CuScS<sub>2</sub> (space group #156), temperature: 300 | r²SCAN+rVV10 | lattice contribution to the thermal conductivity at 300 K, maximized over direction (Boltzmann equation, r2SCAN functional) 5.48 W/m-K | lattice thermal conductivity along the least conductive direction at 300 K (BTE, r2SCAN) 3.85 W/m-K | r2SCAN Boltzmann-transport lattice thermal conductivity anisotropy (highest/lowest direction) at 300 K 1.42 | directionally averaged lattice thermal conductivity κ<sub>l</sub> at 300 K for a monoisotopic composition (Peierls–Boltzmann equation, r2SCAN) 4.96 W/m-K | r2SCAN BTE mode-averaged phonon linewidth normalized by frequency at 300 K 2.8 % | r2SCAN BTE coherent share of κ<sub>lat</sub> at 300 K 3 %
MgZnF<sub>4</sub> (space group #14), temperature: 300 | r2SCAN | lattice contribution to the thermal conductivity at 300 K, maximized over direction (Boltzmann equation, r2SCAN functional) 9.46 W/m-K | directionally averaged lattice thermal conductivity κ<sub>l</sub> at 300 K for a monoisotopic composition (Peierls–Boltzmann equation, r2SCAN) 8.06 W/m-K | average frequency-normalised phonon broadening at 300 K at the r2SCAN level 2.2 % | fractional four-phonon contribution to the inverse lifetime of heat-carrying phonons at 300 K from Boltzmann transport theory at the r2SCAN level 8 % | mean free path above which phonons carry half of the heat at 300 K (Boltzmann transport, r²SCAN) 18.7 nm
phenakite-type Li<sub>2</sub>BeF<sub>4</sub> | r2SCAN | lattice contribution to the thermal conductivity at 300 K, maximized over direction (Boltzmann equation, r2SCAN functional) 4.28 W/m-K | mean free path above which phonons carry half of the heat at 300 K (Boltzmann transport, r²SCAN) 27.8 nm | directionally averaged lattice thermal conductivity κ<sub>l</sub> at 300 K for a monoisotopic composition (Peierls–Boltzmann equation, r2SCAN) 3.61 W/m-K | fractional four-phonon contribution to the inverse lifetime of heat-carrying phonons at 300 K from Boltzmann transport theory at the r2SCAN level 19 %
LuCo<sub>3</sub>O<sub>6</sub> (space group #63), temperature: 300 | r2SCAN | lattice contribution to the thermal conductivity at 300 K, maximized over direction (Boltzmann equation, r2SCAN functional) 47.93 W/m-K | directionally averaged lattice thermal conductivity κ<sub>l</sub> at 300 K for a monoisotopic composition (Peierls–Boltzmann equation, r2SCAN) 34.01 W/m-K | fractional four-phonon contribution to the inverse lifetime of heat-carrying phonons at 300 K from Boltzmann transport theory at the r2SCAN level 2 % | mean free path above which phonons carry half of the heat at 300 K (Boltzmann transport, r²SCAN) 40.1 nm
Ba2LaGaO5 (space group Ima2), temperature: 300 | r2SCAN | lattice contribution to the thermal conductivity at 300 K, maximized over direction (Boltzmann equation, r2SCAN functional) 1.73 W/m-K | directionally averaged lattice thermal conductivity κ<sub>l</sub> at 300 K for a monoisotopic composition (Peierls–Boltzmann equation, r2SCAN) 1.56 W/m-K | fractional four-phonon contribution to the inverse lifetime of heat-carrying phonons at 300 K from Boltzmann transport theory at the r2SCAN level 16 % | mean free path above which phonons carry half of the heat at 300 K (Boltzmann transport, r²SCAN) 17.3 nm
ZnCN<sub>2</sub> (space group #160), temperature: 300 | r2SCAN | lattice contribution to the thermal conductivity at 300 K, maximized over direction (Boltzmann equation, r2SCAN functional) 14.32 W/m-K | smallest principal value of the lattice thermal conductivity tensor at 300 K calculated with the r²SCAN functional 8.36 W/m-K | ratio of the largest to the smallest principal lattice thermal conductivity at 300 K calculated with r2SCAN 1.7 | directionally averaged lattice thermal conductivity κ<sub>l</sub> at 300 K for a monoisotopic composition (Peierls–Boltzmann equation, r2SCAN) 10.59 W/m-K | r2SCAN BTE mode-averaged phonon linewidth normalized by frequency at 300 K 1.8 % | mean free path above which phonons carry half of the heat at 300 K (Boltzmann transport, r²SCAN) 46.3 nm
spinel MgRh<sub>2</sub>O<sub>4</sub> | r2SCAN | lattice contribution to the thermal conductivity at 300 K, maximized over direction (Boltzmann equation, r2SCAN functional) 55.59 W/m-K | mean free path above which phonons carry half of the heat at 300 K (Boltzmann transport, r²SCAN) 206.9 nm | directionally averaged lattice thermal conductivity κ<sub>l</sub> at 300 K for a monoisotopic composition (Peierls–Boltzmann equation, r2SCAN) 56.20 W/m-K | fractional four-phonon contribution to the inverse lifetime of heat-carrying phonons at 300 K from Boltzmann transport theory at the r2SCAN level 3 %
LaAlO<sub>3</sub> (space group #74), temperature: 300 | r2SCAN | lattice contribution to the thermal conductivity at 300 K, maximized over direction (Boltzmann equation, r2SCAN functional) 11.24 W/m-K | lattice thermal conductivity along the least conductive direction at 300 K (BTE, r2SCAN) 9.61 W/m-K | r2SCAN Boltzmann-transport lattice thermal conductivity anisotropy (highest/lowest direction) at 300 K 1.17 | directionally averaged lattice thermal conductivity κ<sub>l</sub> at 300 K for a monoisotopic composition (Peierls–Boltzmann equation, r2SCAN) 10.66 W/m-K | r2SCAN BTE mode-averaged phonon linewidth normalized by frequency at 300 K 2.1 % | r2SCAN BTE coherent share of κ<sub>lat</sub> at 300 K 7 %
IrSbS (space group Pmn21), temperature: 300 | r2SCAN | lattice contribution to the thermal conductivity at 300 K, maximized over direction (Boltzmann equation, r2SCAN functional) 31.16 W/m-K | lattice thermal conductivity along the least conductive direction at 300 K (BTE, r2SCAN) 20.51 W/m-K | r2SCAN Boltzmann-transport lattice thermal conductivity anisotropy (highest/lowest direction) at 300 K 1.52 | directionally averaged lattice thermal conductivity κ<sub>l</sub> at 300 K for a monoisotopic composition (Peierls–Boltzmann equation, r2SCAN) 26.33 W/m-K | r2SCAN BTE mode-averaged phonon linewidth normalized by frequency at 300 K 0.3 % | r2SCAN BTE coherent share of κ<sub>lat</sub> at 300 K 0.0 %
LiCu<sub>2</sub>VS<sub>4</sub> (space group #111), temperature: 300 | r2SCAN | lattice contribution to the thermal conductivity at 300 K, maximized over direction (Boltzmann equation, r2SCAN functional) 7.67 W/m-K | directionally averaged lattice thermal conductivity κ<sub>l</sub> at 300 K for a monoisotopic composition (Peierls–Boltzmann equation, r2SCAN) 5.85 W/m-K | fractional four-phonon contribution to the inverse lifetime of heat-carrying phonons at 300 K from Boltzmann transport theory at the r2SCAN level 13 % | mean free path above which phonons carry half of the heat at 300 K (Boltzmann transport, r²SCAN) 47.3 nm
TmPS (space group #62), temperature: 300 | r2SCAN | lattice contribution to the thermal conductivity at 300 K, maximized over direction (Boltzmann equation, r2SCAN functional) 8.57 W/m-K | directionally averaged lattice thermal conductivity κ<sub>l</sub> at 300 K for a monoisotopic composition (Peierls–Boltzmann equation, r2SCAN) 6.63 W/m-K | fractional four-phonon contribution to the inverse lifetime of heat-carrying phonons at 300 K from Boltzmann transport theory at the r2SCAN level 5 % | mean free path above which phonons carry half of the heat at 300 K (Boltzmann transport, r²SCAN) 30.2 nm
Zn<sub>3</sub>WN<sub>4</sub> (space group #121), temperature: 300 | r2SCAN | lattice contribution to the thermal conductivity at 300 K, maximized over direction (Boltzmann equation, r2SCAN functional) 43.12 W/m-K | directionally averaged lattice thermal conductivity κ<sub>l</sub> at 300 K for a monoisotopic composition (Peierls–Boltzmann equation, r2SCAN) 47.91 W/m-K | fractional four-phonon contribution to the inverse lifetime of heat-carrying phonons at 300 K from Boltzmann transport theory at the r2SCAN level 9 % | mean free path above which phonons carry half of the heat at 300 K (Boltzmann transport, r²SCAN) 174.2 nm
CsBi<sub>5</sub>Te<sub>8</sub> (space group #12), temperature: 300 | r²SCAN+rVV10 | lattice contribution to the thermal conductivity at 300 K, maximized over direction (Boltzmann equation, r2SCAN functional) 0.72 W/m-K | lattice thermal conductivity along the least conductive direction at 300 K (BTE, r2SCAN) 0.30 W/m-K | r2SCAN Boltzmann-transport lattice thermal conductivity anisotropy (highest/lowest direction) at 300 K 2.43 | directionally averaged lattice thermal conductivity κ<sub>l</sub> at 300 K for a monoisotopic composition (Peierls–Boltzmann equation, r2SCAN) 0.49 W/m-K | average frequency-normalised phonon broadening at 300 K from r2SCAN including dispersion interactions 5.0 % | relative coherence contribution to the lattice thermal conductivity at 300 K (dispersion-corrected r2SCAN) 29 %
half-Heusler ZrNiSn, temperature: 300 | r2SCAN | lattice contribution to the thermal conductivity at 300 K, maximized over direction (Boltzmann equation, r2SCAN functional) 17.87 W/m-K | lattice thermal conductivity along the least conductive direction at 300 K (BTE, r2SCAN) 17.87 W/m-K | r2SCAN Boltzmann-transport lattice thermal conductivity anisotropy (highest/lowest direction) at 300 K 1.00 | directionally averaged lattice thermal conductivity κ<sub>l</sub> at 300 K for a monoisotopic composition (Peierls–Boltzmann equation, r2SCAN) 19.93 W/m-K | r2SCAN BTE mode-averaged phonon linewidth normalized by frequency at 300 K 0.5 % | r2SCAN BTE coherent share of κ<sub>lat</sub> at 300 K 1 %
RbKSe<sub>3</sub> (space group #36), temperature: 300 | r2SCAN | lattice contribution to the thermal conductivity at 300 K, maximized over direction (Boltzmann equation, r2SCAN functional) 0.62 W/m-K | lattice thermal conductivity along the least conductive direction at 300 K (BTE, r2SCAN) 0.49 W/m-K | r2SCAN Boltzmann-transport lattice thermal conductivity anisotropy (highest/lowest direction) at 300 K 1.26 | directionally averaged lattice thermal conductivity κ<sub>l</sub> at 300 K for a monoisotopic composition (Peierls–Boltzmann equation, r2SCAN) 0.54 W/m-K | average frequency-normalised phonon broadening at 300 K at the r2SCAN level 5.5 % | off-diagonal share of κ<sub>lat</sub> at 300 K with the r2SCAN meta-GGA 22 %
RaPdO<sub>2</sub> (space group #63), temperature: 300 | r2SCAN | lattice contribution to the thermal conductivity at 300 K, maximized over direction (Boltzmann equation, r2SCAN functional) 10.77 W/m-K | smallest principal value of the lattice thermal conductivity tensor at 300 K calculated with the r²SCAN functional 3.73 W/m-K | ratio of the largest to the smallest principal lattice thermal conductivity at 300 K calculated with r2SCAN 2.9 | directionally averaged lattice thermal conductivity κ<sub>l</sub> at 300 K for a monoisotopic composition (Peierls–Boltzmann equation, r2SCAN) 6.51 W/m-K | average frequency-normalised phonon broadening at 300 K at the r2SCAN level 2.4 % | r2SCAN BTE coherent share of κ<sub>lat</sub> at 300 K 2 %